DFT results

## amorphous In-Ga-Zn-O (In:Ga:Zn = 2:1:1), O atom (of a hydroxyl; neighbours In at 2.13 Å (which has 5 O), In at 2.27 Å (6 O); H at 0.969 Å; 0.97 Å from the defect) at interstitial H (charge -1; as a hydroxyl; nearest metals In at 2.6 Å, In at 2.7 Å, Zn at 2.8 Å, Ga at 2.8 Å and Zn at 3.2 Å)
r2SCAN meta-GGA results
remark: such values missed their lab check; a learned potential made the glass; it may ionize in a larger cell; metals trap two of the electrons, and in HSE06 such forms are almost never as stable as charge +1; the sign means little, as η is near 1
nuclear quadrupole coupling constant C_Q of ¹⁷O: 7.01 MHz
asymmetry parameter η of the electric field gradient tensor: 0.86

## am-InGaZnO4, O atom (bonded to 1 In, 1 Ga and 2 Zn; 2.42 Å from the defect) at an O vacancy holding one H (charge -1; as H on metal; the missing O was bonded to 2 In and 1 Zn; nearest metals In at 2.0 Å, In at 2.1 Å, Zn at 2.4 Å, Ga at 2.8 Å and Ga at 2.9 Å)
HSE06 on r2SCAN geometries results
remark: such values missed their lab check; a learned potential made the glass; metals trap two of the electrons, and in HSE06 such forms are almost never as stable as charge +1
nuclear quadrupole coupling constant C_Q of ¹⁷O: 2.87 MHz

## amorphous In-Zn-O with In:Zn = 5:1, O atom (bonded to 4 In; 3.72 Å from the defect) at an O vacancy (charge 0; the missing O was bonded to 3 In; nearest metals In at 1.9 Å, In at 2.5 Å, In at 2.5 Å, In at 3.1 Å and In at 3.3 Å)
r2SCAN meta-GGA results
remark: such values missed their lab check; a learned potential made the glass; it may ionize in a larger cell
nuclear quadrupole coupling constant C_Q of ¹⁷O: 2.18 MHz
asymmetry parameter η of the electric field gradient tensor: 0.61

## amorphous Ga-Zn oxide (Ga:Zn = 1:2), O atom (bonded to 2 Ga and 1 Zn; 3.10 Å from the defect) at an O vacancy holding one H (charge -1; as H on metal; the missing O was bonded to 4 Zn; nearest metals Zn at 1.6 Å, Zn at 1.8 Å, Zn at 1.9 Å, Zn at 2.1 Å and Zn at 2.9 Å)
HSE06 on r2SCAN geometries results
remark: such values missed their lab check; a learned potential made the glass; it may ionize in a larger cell; metals trap two of the electrons, and in HSE06 such forms are almost never as stable as charge +1
nuclear quadrupole coupling constant C_Q of ¹⁷O: 4.44 MHz

## amorphous In-Ga-Zn-O (In:Ga:Zn = 3:1:2), O atom (bonded to 2 In and 1 Ga; 3.06 Å from the defect) at an O vacancy holding two H (charge +2; as one H on metal and a hydroxyl; the missing O was bonded to 2 In and 1 Ga; nearest metals In at 2.1 Å, In at 2.4 Å, Ga at 2.4 Å, Ga at 3.2 Å and Zn at 3.5 Å)
HSE06 on r2SCAN geometries results
remark: such values missed their lab check; a learned potential made the glass
nuclear quadrupole coupling constant C_Q of ¹⁷O: 5.85 MHz

## amorphous Ga-Zn-O with Ga:Zn = 1:1, O atom (bonded to 2 Ga and 1 Zn at 1.79 to 2.37 Å), defect-free, quenched sample 1
r2SCAN meta-GGA results
remark: such values missed their lab check; a learned potential made the glass
nuclear quadrupole coupling constant C_Q of ¹⁷O: 4.07 MHz
asymmetry parameter η of the electric field gradient tensor: 0.86

## am-Ga2O3, O atom (bonded to 3 Ga at 1.85 to 1.90 Å), defect-free, quenched sample 4
HSE06 on r2SCAN geometries results
remark: such values missed their lab check; a learned potential made the glass
nuclear quadrupole coupling constant C_Q of ¹⁷O: 6.17 MHz

## amorphous Ga-Zn oxide (Ga:Zn = 1:5), O atom (bonded to 1 Ga and 3 Zn; 2.61 Å from the defect) at an O vacancy (charge 0; the missing O was bonded to 1 Ga and 3 Zn; nearest metals Zn at 1.3 Å, Zn at 1.6 Å, Zn at 1.8 Å, Ga at 2.3 Å and Zn at 3.3 Å)
LAK on r2SCAN geometries results
remark: such values missed their lab check; a learned potential made the glass
nuclear quadrupole coupling constant C_Q of ¹⁷O: -3.00 MHz

## amorphous In-Ga-Zn-O (In:Ga:Zn = 2:1:3), O atom (neighbours Zn at 1.91 Å (which has 4 O), Zn at 1.91 Å (4 O), Zn at 1.96 Å (4 O), Zn at 2.30 Å (5 O); 2.58 Å from the defect) at an O vacancy (charge +2; the missing O was bonded to 1 In and 2 Zn; nearest metals Zn at 2.2 Å, Zn at 2.3 Å, In at 2.4 Å, Zn at 3.1 Å and In at 3.1 Å)
r2SCAN meta-GGA results
remark: such values missed their lab check; a learned potential made the glass
nuclear quadrupole coupling constant C_Q of ¹⁷O: 4.36 MHz
asymmetry parameter η of the electric field gradient tensor: 0.37

## amorphous In-Ga-Zn oxide (In:Ga:Zn = 3:1:1), O atom (bonded to 4 In; 3.78 Å from the defect) at interstitial H (charge -1; as H on metal; nearest metals In at 1.8 Å, Zn at 1.9 Å, Ga at 2.7 Å, In at 2.9 Å and In at 3.3 Å)
LAK on r2SCAN geometries results
remark: such values missed their lab check; a learned potential made the glass; usually not the lowest form at this charge
nuclear quadrupole coupling constant C_Q of ¹⁷O: -1.52 MHz

## amorphous In-Ga-Zn-O (In:Ga:Zn = 1:1:2), O atom (bonded to 1 In and 2 Zn; 2.94 Å from the defect) at interstitial H (charge -1; as H on metal; nearest metals Zn at 1.7 Å, Zn at 1.9 Å, In at 2.2 Å, Zn at 2.7 Å and Ga at 3.5 Å)
LAK on r2SCAN geometries results
remark: such values missed their lab check; a learned potential made the glass; usually not the lowest form at this charge
nuclear quadrupole coupling constant C_Q of ¹⁷O: 4.41 MHz

## amorphous In-Ga-Zn-O (In:Ga:Zn = 1:4:1), O atom (bonded to 3 Ga; 2.73 Å from the defect) at interstitial H (charge -1; as H on metal; nearest metals Ga at 1.6 Å, Zn at 2.5 Å, Ga at 2.7 Å, In at 2.9 Å and In at 3.3 Å)
r2SCAN meta-GGA results
remark: such values missed their lab check; a learned potential made the glass; usually not the lowest form at this charge
nuclear quadrupole coupling constant C_Q of ¹⁷O: 4.26 MHz
asymmetry parameter η of the electric field gradient tensor: 0.67

## amorphous In-Ga-Zn oxide (In:Ga:Zn = 2:1:2), O atom (bonded to 1 In and 3 Zn; 3.71 Å from the defect) at an O vacancy (charge 0; the missing O was bonded to 2 In and 2 Zn; nearest metals In at 2.0 Å, In at 2.2 Å, Zn at 2.6 Å, Zn at 3.1 Å and In at 3.7 Å)
LAK on r2SCAN geometries results
remark: such values missed their lab check; a learned potential made the glass; it may ionize in a larger cell
nuclear quadrupole coupling constant C_Q of ¹⁷O: 2.11 MHz

## amorphous In-Ga-O with In:Ga = 1:2, O atom (bonded to 3 Ga at 1.83 to 1.89 Å), defect-free, quenched sample 2
HSE06 on r2SCAN geometries results
remark: such values missed their lab check; a learned potential made the glass
nuclear quadrupole coupling constant C_Q of ¹⁷O: 5.79 MHz

## amorphous In-Ga-Zn oxide (In:Ga:Zn = 4:2:3), O atom (bonded to 2 In and 2 Ga; 3.67 Å from the defect) at interstitial H (charge -1; as a hydroxyl; nearest metals Zn at 2.3 Å, Zn at 2.5 Å, Zn at 2.7 Å, In at 2.7 Å and In at 2.8 Å)
LAK on r2SCAN geometries results
remark: such values missed their lab check; a learned potential made the glass; it may ionize in a larger cell; metals trap two of the electrons, and in HSE06 such forms are almost never as stable as charge +1; the sign means little, as η is near 1
nuclear quadrupole coupling constant C_Q of ¹⁷O: 2.34 MHz

## amorphous Ga-Zn oxide (Ga:Zn = 2:1), O atom (bonded to 3 Ga at 1.85 to 1.91 Å), defect-free, quenched sample 1
LAK on r2SCAN geometries results
remark: such values missed their lab check; a learned potential made the glass
nuclear quadrupole coupling constant C_Q of ¹⁷O: 4.71 MHz